Computed values

monoclinic Pb$_5$SnS$_2$Te$_4$ in Pm (-2.4% biaxial strain in the (100) plane) was studied in PET-OMAD-S (machine-learned potential), where its volume equals 30 Å³ per atom.
Within HSE06+D3(BJ), rhombohedral AlSe in R3m is found to have a calculated smallest direct gap of 3.115 eV.
Hf2Si in I4/mcm (-1% uniaxial strain along [110]) was studied in HSE06 hybrid DFT, where its calculated band gap equals 0.0 eV.
Within SCAN, rhombohedral Mo$_2$Cr$_3$Fe in R$\bar{3}$m (at 8 GPa) is found to have a density of states within about 0.2 eV of the Fermi level of 1.258 states/eV per atom.